r2SCAN+rVV10//rev-vdW-DF2 predicts that the reaction Ru(cymene)(chd)* → Ru(chd)* + cymene* on Ru(10-15) precovered with 5.9 CO per nm² (1.69 nm² cell, chd: 1,3-cyclohexadiene, cymene: p-cymene) (remark: the same calculation in rev-vdW-DF2 missed its lab check on clean surfaces' barriers; an adsorbate's ring lies on the surface, and has nearly left its metal; the barrier may be too high, as the path starts above the reactants' lowest state; only an estimate, as no saddle converged) has an activation energy from the adsorbed reactant of 1.48 eV.
r2SCAN+rVV10//rev-vdW-DF2 gives the reaction Mo(CH2CHCH2)Cp(CO)2* → Mo(CH2CHCH2)Cp(CO)* + CO* on Mo(321) precovered with 10.8 H per nm² (slab area 1.67 × 10⁻¹⁴ cm² per cell) (remark: the same calculation in rev-vdW-DF2 missed its lab check on clean surfaces' barriers; an adsorbate's ring lies on the surface, and has nearly left its metal; the saddle has no imaginary mode on a rigid slab) an activation energy from the adsorbed reactant of 0.37 eV.
r2SCAN+rVV10//rev-vdW-DF2 predicts that the reaction BHCl* → BCl* + H* on Rh(100) (remark: the same calculation in rev-vdW-DF2 missed its lab check; the saddle is mainly another motion than the bond's breaking) has an activation energy from the adsorbed reactant of 0.16 eV.
rev-vdW-DF2 predicts that the Ir(111) surface step HCOOH(a) → HCOO(a) + H(a) (1.9 MeCp/nm² preadsorbed) (slab area 1.61 × 10⁻¹⁴ cm² per cell) (remark: this method missed its lab check on clean surfaces' barriers) has an activation energy from the adsorbed reactant of 0.15 eV and an E_a of the reverse step, with the products adsorbed apart as the reference of 0.79 eV.